Computed values

Compound; Space group; Method; Calculated VBM–CBM gap [eV]
Y₂Ba₂O₄IBr; P4mm; r2SCAN; 3.02